Calculated properties

* freestanding Hf$_{0.5}$Zr$_{0.5}$O$_2$ membrane with (011) faces and 6 cation layers, derived from the polar oIII polymorph (Pca2_1), polar axis c, Hf and Zr in alternate planes, bare: HSE06 on r2SCAN+rVV10 geometries (remark: this method missed its lab check; it may have no barrier to the lower form; only metastable; the k-mesh can miss a band edge) bulk-referenced ionization potential of the positively polarized surface 7.24 eV, IE from the bulk valence band edge (P⁻ face) 7.99 eV
* free-standing (011) slab of monoclinic (P21/c) ZrO$_2$ with 8 cation layers, with 2 H2O taken up on each face per 38 Å² cell: one-shot HSE06 on r2SCAN+rVV10 orbitals and geometries (remark: not checked against measurements; sensitive to the arrangement of H; the k-mesh can miss a band edge) ionisation energy I (mean of top and bottom faces) 7.50 eV, depth of the conduction band minimum below the vacuum level, averaged over both faces 2.04 eV, calculated band gap (counting any surface states) 5.46 eV
* a free-standing (010) film of 6 cation layers cut from monoclinic (P21/c) HfO2, with 2 × (O replaced by NH) on each face per 26 Å² cell: r2SCAN+rVV10 (remark: not checked against measurements; sensitive to the arrangement of H; the k-mesh can miss a band edge) ionisation energy I (mean of top and bottom faces) 5.84 eV, depth of the conduction band minimum below the vacuum level, averaged over both faces 1.48 eV, calculated band gap (counting any surface states) 4.37 eV
* freestanding (101)-oriented rutile TiO$_2$ (P42/mnm) film 2 cation layers thick, bare: HSE06 on r2SCAN+rVV10 geometries (remark: this method missed its lab check; the k-mesh can miss a band edge) ionisation energy I from bulk E$_v$ (mean of top and bottom faces) 7.20 eV
* isolated slab of 6 cation layers cut parallel to the (001) plane of β-Ga$_2$O$_3$ (space group C2/m), indexed on a 12.2 × 3.0 × 5.8 Å cell, at +2% biaxial strain, bare: r2SCAN+rVV10 (remark: the same calculation in HSE06 missed its lab check; the k-mesh can miss a band edge) ionisation energy I from bulk E$_v$ (mean of top and bottom faces) 9.29 eV
* free-standing ($\bar{1}$11) slab of monoclinic (P21/c) ZrO$_2$ with 6 cation layers, bare, doped with 2 La for Zr and 1 O vacancy per 44 Å² cell, dopants in the outermost cation layer: one-shot HSE06 on r2SCAN+rVV10 orbitals and geometries (remark: not checked against measurements; the k-mesh can miss a band edge) ionization energy (IE) on the side nearer the dopant atoms 6.10 eV, ionization energy at the surface far from the dopants 7.60 eV, surface electron affinity on the side of the slab closer to the dopants 1.04 eV, electron affinity of the far surface 2.54 eV, calculated band gap (counting any surface states) 5.06 eV
* freestanding HfO$_2$ membrane with (001) faces and 6 cation layers, derived from the polar oIII polymorph (Pca2_1), polar axis c, 1×2 cell, with 2 × (OH⁻ added on the positive face and H⁺ added on the negative face), doped with 1 Ba for Hf and 1 O vacancy per 52 Å² cell, dopants in the middle layers: one-shot HSE06 on r2SCAN+rVV10 orbitals and geometries (remark: not checked against measurements; the doped film is only metastable; includes a lasting rearrangement of the host; sensitive to the arrangement of H; the k-mesh can miss a band edge) IE (positive polar face) 7.17 eV, ionisation energy at the polarisation's negative face 6.56 eV, EA (positive polar face) 1.95 eV, electron affinity of the negative polar surface 1.35 eV, calculated band gap (counting any surface states) 5.21 eV
* isolated slab with 6 metal-atom layers built from bulk P42/nmc HfO$_2$ in the (101) orientation, indexed on a 3.6 × 3.6 × 5.2 Å cell, bare, doped with 2 Gd for Hf and 1 O vacancy per 45 Å² cell, dopants in the outermost cation layer: one-shot HSE06 on r2SCAN+rVV10 orbitals and geometries (remark: not checked against measurements; the doped film is only metastable; the k-mesh can miss a band edge; 4f levels left out) ionization energy (IE) on the side nearer the dopant atoms 7.69 eV, ionization energy at the surface far from the dopants 7.83 eV, surface electron affinity on the side of the slab closer to the dopants 1.97 eV, electron affinity of the far surface 2.11 eV, calculated band gap (counting any surface states) 5.72 eV